According to RPBE + harmonic transition-state theory on rescaled rev-vdW-DF2 geometries and vibrations, diffusion of subsurface O toward the Ru(10-10) surface (surface coverage of 4.3 O atoms per nm², 3 per supercell, most weakly adsorbed atom going from its most favorable site no deeper than 2.15 Å to its most favorable surface site, the rest left on the surface) (remark: not checked against measurements; rough, as the saddle is mainly a motion of other atoms; the saddle leads to a state with another adatom moved; almost no barrier, so only a formal rate) has a decadic logarithm of the 200 °C rate coefficient in s⁻¹ of 13.0, a decadic logarithm of the 300 °C rate coefficient in s⁻¹ of 13.1 and a decadic logarithm of the 400 °C rate coefficient in s⁻¹ of 13.1.
At the harmonic transition-state theory on RPBE//rev-vdW-DF2 level, the reaction SiH3CH3* → SiH2CH3* + H* on Si-terminated MnP-type RhSi(011) (axes b < a < c) precovered with 12.6 Si per nm² (1.58 nm² cell) (remark: the search may have missed a lower arrangement of the layer) shows a lg(k_rev/s⁻¹) at 300 °C, site-normalised, unit coverages of 0.4 and a common logarithm of the reaction probability per molecule striking the surface from the gas at 300 °C of -10.6.
At the HSE06-D3(BJ)//r²SCAN+rVV10 level, the reaction O-H* + O-TiBr3* → (O)2TiBr2* + HBr (later ligand exchange; following O-H* + TiBr4 → O-TiBr3* + HBr; the grafted Ti is bonded to one O and one OH of the surface) on hydroxylated (001) surface of anatase TiO2, bearing 4.7 terminal OH groups per square nanometre (slab model with a 1.28 nm² lateral cell) (remark: r2SCAN+rVV10 missed its lab check on barriers) shows an Ea of 0.50 eV and a ΔE‡_rev (adsorbed products) of 0.36 eV.
At the DFT-PBEsol level, a (110) BaTiO3/BaSnO3 perovskite SL (alternating 1 and 1 cation layers, zero stress, P4mm, pseudocubic a ≤ b, monodomain at 0 K, clamped) (remark: the same calculation in r2SCAN+rVV10 missed its lab check) shows a secant permittivity along the layer normal between ±1 MV/cm of 32.5, an induced polarization perpendicular to the layers at E = 1 MV/cm of 2.79 μC/cm2 and a capacitive energy density with an electric field of 1 MV/cm across the layers of 1.39 J/cm³.
At the r²SCAN with HSE06 band edges level, Fe_{i} in α-BeO (remark: a lower state may be missing; not converged with the cell's size; less sure for a partly filled d or f shell; the host's gap may be too narrow) shows a transition level ε(0/−2) measured from the VBM of 7.87 eV and a transition level ε(0/−2) measured down from the CBM of 1.69 eV.
At the RPBE ΔSCF on r²SCAN+rVV10 geometries level, a surface Co atom (bonded to 9 Co, and to Cl and In of the adsorbate; 0.1 Å above the adsorbate-free surface's top heavy atom) beside reacted InCl3 (split into In (on Co) and 3 × Cl (on Co)) on clean Co(0001) (areal coverage of 1.19 per square nanometer) (remark: its lab check passed, but had no case like this; its calibration, in a metal, may not carry over; other products may be lower; about the mean of a spin-split line) shows a Co 2p3/2 core-level binding energy relative to EF (calibrated against one experimental peak) of 778.09 eV.
At the hybrid DFT (HSE06) level, As_{O} in Aurivillius-phase SrBi2Ta2O9 (Cmc21, No. 36) (8b site, 1 Ta neighbours, mean distance 1.89 Å, μi = μi(elemental phase)) (remark: an unsure finite-size correction; not checked against measurements) shows a defect formation enthalpy with the Fermi energy at midgap of -0.31 eV, a most stable charge state with the Fermi level at midgap of 7 e and an E_f(q = +7, EF = E_VBM) of -13.46 eV.
According to HSE06 + one-dimensional multiphonon theory, O_{i} in MgO (Fm-3m, No. 225) (total magnetic moment 0 μB for q = 0 and 1 μB for q = -1) (remark: one charge is never the lowest (negative U); other routes probably dominate; such values missed their lab check badly, and real capture can be far faster) has a direct non-radiative multiphonon capture cross-section for holes at 300 K, defect initially in charge state -1 of 1.6e-19 cm², a direct non-radiative multiphonon capture cross-section for holes at 150 K, defect initially in charge state -1 of 1.5e-19 cm², a direct non-radiative multiphonon capture cross-section for holes at 450 K, defect initially in charge state -1 of 4.3e-19 cm², a direct multiphonon rate coefficient for hole capture at T = 300 K into the defect with initial charge q = -1 of 1.2e-12 cm³/s and an Ea(σp) near 300 K, q = -1 before capture of 0.04 eV.
According to r²SCAN+rVV10, a freestanding (112)-oriented tetragonal HfO2 (P42/nmc) thin film with a thickness of 8 cation layers (hkl in the 3.6 × 3.6 × 5.2 Å cell setting, 3 HCl/36 Å² adsorbed on each face) (remark: not checked against measurements; it may have no barrier to the lower form; sensitive to the arrangement of H; only metastable) has a magnitude of the vacuum-level offset between the two faces of 0.16 eV.
At the RPBE on r²SCAN geometries level, In diffusion by exchange with a vacancy in TiSi (Pnma, No. 62) (Si-site substitution plus Si vacancy, b < c < a cell convention) (remark: not checked against measurements; activation energies built on it missed their lab check) shows an activation energy for migration in the [100] direction of 3.08 eV, an Em (3D), upper bound of 3.38 eV and an energy of the highest solute–vacancy exchange transition state above the lowest-energy solute–vacancy pair of 2.54 eV.
According to rev-vdW-DF2, an ordered monolayer of the phosphonic acid C12H27O3P (R-PO(OH)2 → RPO3H* + H*, R = dodecyl, H* on a surface anion) on pristine (110) surface of rutile GeO2 (molecular coverage 2.8 nm⁻², 1 per periodic cell) (remark: this kind of calculation missed its lab check; sensitive to the slab's thickness) has a monolayer thickness (top atom of the uncoated surface to top atom of the molecules, excluding H) of 9.6 Å.
According to DFT (r2SCAN), P_i in amorphous Ti38B25N37 (optimized from starting points in the largest free-volume pockets, avg. over sites) (remark: a learned potential made the glass) has a P Bader charge in the transition state for the lowest-barrier migration hop of -0.54 e, a QTAIM atomic volume of P at the saddle point of the hop with the smallest migration barrier of 18.4 Å^3, a P magnetic moment at the saddle point of the easiest hop of 0 μB and a distance between P and the closest neighboring atom at the saddle point of the lowest-barrier jump of 1.85 Å.